Calculated properties

Cu<sub>4</sub>ScP<sub>2</sub>, (11-20) film, roughly 8 angstroms thick, using the ordered phase's crystallographic axes / DFT (LDA) / workfunction 4.34 eV
Cd2HgS2Te (space group Imm2), (100) surface, 12.9 Å film / DFT-HSE06 / electron affinity χ 4.14 eV
SrY2Ni4Ga2 (space group C2/m) / DFT-HSE06 / electronic DOS in a window of about ±0.4 eV centered on the Fermi energy 0.481 states/eV per atom
HfIr2Zn (space group Fm-3m) / DFT-r2SCAN (remark: doubtful) / electronic DOS in a window of about ±0.4 eV centered on the Fermi energy 0.150 states/eV per atom
Al<sub>12</sub>WNb<sub>2</sub>Ti (space group Cmm2), neutral Ti on the Al site (next to 8 Al, 2 Ti and 2 W), periodic cell with 48 atoms / DFT-HSE06 / electronic DOS in a window of about ±0.4 eV centered on the Fermi energy 0.158 states/eV per atom
SnTiHf<sub>2</sub>S<sub>8</sub> (space group P3m1), neutral vacancy on the S sublattice (site 4 of 8), periodic cell with 36 atoms / rVV10 (remark: doubtful: the moment doesn't fit the electron count, so bands are partly filled on this k-mesh) / computed largest energy gap near the Fermi level 0.695 eV / computed occupied-unoccupied gap 0.000 eV
TaZr<sub>2</sub>Hf<sub>2</sub>S<sub>10</sub> (space group P-3m1), neutral vacancy on the Zr sublattice, periodic cell with 45 atoms / r2SCAN+D3(BJ) / average outward relaxation of the first-neighbor shell around the defect -0.050 Å / maximum change in position of a host atom 0.171 Å
cubic diamond (carbon), substitutional Ni dopant, substitution level 1/54 / DFT-r2SCAN / cell length a 3.596 Å / average bond length at the dopant site (4 nearest neighbors) 1.762 Å / change in average atomic volume 2.773 %
AlCr<sub>3</sub>Zn<sub>2</sub>Se<sub>8</sub> (space group R-3m), neutral vacancy on the Se sublattice (next to 1 Al, 2 Cr and 1 Zn), 28-atom cell, chemical potentials of the pure elements / DFT-r2SCAN / E<sub>form</sub> 3.23 eV
iron(II,III) oxide (space group I4<sub>1</sub>/amd), Os substituting for Fe (6-fold site), substitution level 1/12 / DFT-PBEsol (remark: doubtful) / electronic DOS in a window of about ±0.4 eV centered on the Fermi energy 0.868 states/eV per atom / degree of spin polarisation around E<sub>F</sub> -47.68 % / cell spin magnetic moment 45.9 Bohr magnetons / highest spin magnetic moment among all atomic sites 3.711 Bohr magnetons
Ni<sub>2</sub>PtCoSi<sub>5</sub> (space group P3m1), (11-20) slab, d<sub>slab</sub> = 7.5 Å / DFT-HSE06 / workfunction 4.87 eV
Cd<sub>2</sub>MgSSe<sub>2</sub> (space group Cmc2<sub>1</sub>) / MACE-MPA-0 (machine-learned potential) / ΔE<sub>f</sub> -0.87 eV per atom
NiCoScGe<sub>2</sub> (space group I-4m2), neutral Sc on the Ge site, periodic cell with 25 atoms / DFT-r2SCAN / electronic DOS in a window of about ±0.4 eV centered on the Fermi energy 0.513 states/eV per atom / degree of spin polarisation around E<sub>F</sub> 5.53 % / cell spin magnetic moment 5.684 Bohr magnetons / highest spin magnetic moment among all atomic sites 1.142 Bohr magnetons
ordered Mg<sub>0.1</sub>Cd<sub>0.1</sub>Zn<sub>0.8</sub>Te (space group P1) / WC / computed largest energy gap near the Fermi level 1.183 eV / computed occupied-unoccupied gap 1.183 eV
La2WO6 (space group P21/c), Cl substituting for O (site 2 of 3), 8.33% Cl / HISS (remark: doubtful: differences from other cells or methods may come from unequal k-meshes, smearings or other settings) / highest spin magnetic moment among all atomic sites 0.401 Bohr magnetons
RbICl (space group P-1) / DFT (LDA) (remark: doubtful: it includes the strain energy of another functional's geometry) / ΔE<sub>f</sub> -1.55 eV per atom